Na(110) (Im-3m)/Co2MnAl(110) (Fm-3m) | r2SCAN+rVV10 | ideal work of separation: 1.45 J m-2 | shortest interatomic distance across the interface: 2.78 angstrom | ΔΦ (Na relative to Co2MnAl): -1.80 eV
Y12Mn5C15 in P-62m | r²SCAN | ρ: 5.23 g/cm^3 | formation energy with respect to competing phases: -32 meV per atom | cohesive energy: 6.06 eV atom⁻¹ | DOS at the Fermi level: 0.32 per eV per atom
YSi2(10-10) (P6/mmm)/CuInTe2(001) (I-42d) Schottky contact | r2SCAN+rVV10 with HSE06 band edges (remark: this method failed a lab check: a barrier's change between two metals on one substrate) | ΦBn: 0.521 eV | ΦBp: 0.310 eV
NiSi2(111) (Fm-3m)/WS2(0001) (P63/mmc) | r2SCAN+rVV10 | shortest interatomic distance across the interface: 3.14 angstrom | interface dipole (ID): -0.0456 eV
Cu2HgSiTe4(110) (I-42m) with a SrS2(112) (I4/mcm) overlayer, fit 3 | r2SCAN+rVV10 with HSE06 band edges | barrier height for holes going from SrS2 to Cu2HgSiTe4: -0.192 eV | barrier height for electrons going from Cu2HgSiTe4 to SrS2: 1.49 eV
SiGe(110) (F-43m)/CaS(100) (Fm-3m), fit 2 | r2SCAN+rVV10 | ideal work of separation: 0.448 J m-2 | shortest interatomic distance across the interface: 2.40 angstrom | interface dipole (ID): 2.02 eV
I4/mmm OsAl2(101) on C2/m Ga2O3(100) | r2SCAN+rVV10 with HSE06 band edges | barrier height for holes going from OsAl2 to Ga2O3: 3.68 eV | barrier height for electrons going from Ga2O3 to OsAl2: 0.543 eV
RbMnF3(100) (Pm-3m)/SrS(100) (Fm-3m) | r2SCAN+rVV10 | ideal work of separation: 1.34 J m-2 | shortest interatomic distance across the interface: 2.42 angstrom | interface dipole (ID): 0.0359 eV
MnPt(001) (P4/mmm)/Cu3NbS4(100) (P-43m) Schottky contact | r2SCAN+rVV10 with HSE06 band edges (remark: this method failed a lab check: a barrier's change between two metals on one substrate) | ΦBn: 0.863 eV | ΦBp: 1.72 eV
ZnS0.625Te0.375/MgS grown on GaAs(001) | HSE06 with spin–orbit coupling | barrier height for electrons going from ZnS0.625Te0.375 to MgS: 0.416 eV | barrier height for holes going from ZnS0.625Te0.375 to MgS: 2.09 eV | calculated energy gap of ZnS0.625Te0.375: 2.03 eV | calculated energy gap of MgS: 4.53 eV
ZnO(10-10) (P63mc) with an YCuO2(11-20) (P63/mmc) overlayer | r2SCAN+rVV10 with HSE06 band edges | barrier height for holes going from YCuO2 to ZnO: 1.19 eV | barrier height for electrons going from ZnO to YCuO2: 2.59 eV
CaZr2Ir2 in I4/mmm, (001) surface | r²SCAN | E_surf: 1.29 J m-2